We ran HSE06 on r2SCAN geometries on a Zn atom (neighbours O at 1.94, 2.07 and 2.08 Å; nearest metal In at 2.82 Å; 1.66 Å from the defect) with the most spin in its sphere at an O vacancy holding one H (charge 0; as H on metal; the missing O was bonded to 1 In, 1 Ga and 1 Zn; nearest metals Zn at 1.7 Å, In at 2.1 Å, Ga at 2.5 Å, Zn at 3.2 Å and Zn at 3.5 Å) in melt-quenched amorphous InGaZnO4 (quench rate 270 K/ps) (remark: a learned potential made the glass; this form is never the stable one in HSE06) and found that its s-projected atomic spin population (PAW sphere) is 0.092 electrons, its on-site p spin magnetisation within the PAW radius is 0.061 electrons and its d-projected spin population within the atomic PAW sphere is 0.002 electrons.